Simulation summary

- a-Si–Al–O–N (22 at.% Si, 15.9 at.% Al, 51 at.% O and 11.2 at.% N): r²SCAN+rVV10 (remark: a learned potential made the glass) Cahill-Watson-Pohl minimum thermal conductivity at room temperature 1.3 W/mK, high-temperature minimum thermal conductivity (Cahill model) 1.7 W/mK, P-wave velocity V$_{P}$ 7.40 km/s, transverse sound velocity v$_{t}$ 4.35 km/s
- a-Al$_{37.3}$Ta$_{2}$O$_{60.8}$: r²SCAN+rVV10 (remark: a learned potential made the glass; this method failed its lab check; its conductivities tend to be low) κ$_{AF}$(100 K) 0.511 W/mK, κ$_{AF}$(150 K) 0.829 W/mK, κ$_{AF}$(200 K) 1.08 W/mK, κ$_{AF}$(250 K) 1.26 W/mK, κ$_{AF}$(400 K) 1.57 W/mK, κ$_{AF}$(500 K) 1.68 W/mK
- amorphous Si73H27 at 2.090 g/cm³: r²SCAN+rVV10 (remark: a learned potential made the glass) harmonic c$_{V}$ at 100 K 0.314 J/g·K, harmonic c$_{V}$ at 150 K 0.490 J/g·K, harmonic c$_{V}$ at 200 K 0.634 J/g·K, harmonic c$_{V}$ at 250 K 0.742 J/g·K, harmonic c$_{V}$ at room temperature 0.821 J/g·K, harmonic c$_{V}$ at 400 K 0.922 J/g·K
- amorphous Ge25As10Se65: r²SCAN+rVV10 (remark: a learned potential made the glass; this method failed its lab check; its conductivities tend to be low) κ$_{AF}$(600 K) 0.147 W/mK
- amorphous Si30Te70 oxide: r²SCAN+rVV10 (remark: a learned potential made the glass) density 4.76 g/cm³
- a-BCN (atomic ratio B:C:N = 52:38:10, 2.964 g/cc): r²SCAN+rVV10 (remark: a learned potential made the glass) Young's modulus 515.112 GPa, average CN 4.347, average bond length d$_{avg}$ 1.615 Å, formation energy per atom 0.157 eV per atom, hydrostatic stress (compression positive) 19.343 GPa
- a-GeSbTeSe (atomic ratio Ge:Sb:Te:Se = 20:22:27:31): r²SCAN+rVV10 (remark: a learned potential made the glass) mean Born charge of Ge 2.26 e, mean Born charge of Sb 2.99 e, mean Born charge of Se -2.17 e, mean Born charge of Te -1.66 e
- a-Sn$_{17.9}$Ge$_{10.7}$Zn$_{7.1}$O$_{64.3}$: r²SCAN+rVV10 (remark: a learned potential made the glass) high-frequency relative permittivity (ε$_{∞}$) 3.97, ε$_{static}$ 13.3